First-principles data

rev-vdW-DF2 gives the (101̄0) facet of ZnRh₃La₂ (P6₃/mmc) (14.5 Å thin film) a density of states within about 0.2 eV of the Fermi level of 0.691 states/eV per atom.

r2SCAN+D3(BJ)-ATM+SOC gives neutral antisite strontium on the magnesium sublattice in In₇MgSr₂ (P4̄m2) (40-site supercell) a density of states within about 0.4 eV of the Fermi level of 0.297 states/eV per atom.

r²SCAN gives ZnCdSi₂As₄ (I4̄) a volume of 22.7 Å³ per atom.

GGA-PBEsol predicts that a film with its surfaces parallel to the (100) planes of Au₈Pd₂Y (approximately 7 Å thick, indexed in the unit cell of the ordered structure) (remark: doubtful) has a density of states within about 0.2 eV of the Fermi level of 0.434 states/eV per atom.